First-principles data

According to Meep, on r²SCAN, Ta3O8 (No. 51) has a wire grid polarizer contrast ratio at 365 nm of 0.5 dB and a transmission of the wire grid at 365 nm of 96 %.
At the r2SCAN level, SrCaYBiO6 (No. 4) shows a bulk modulus K of 131 GPa.
At the PBEsol level, Th5Rh2 (No. 15) shows an intrinsic resistivity at 300 K of 114 μΩ cm.
At the r2SCAN level, HfMn3 (P3m1) shows a chroma C* of 2, a L* colour parameter of 78, an a* of 1, a b* of 2, a smallest principal value of ħω_p of 0.74 eV and a second-highest principal plasma energy divided by the highest of 0.71.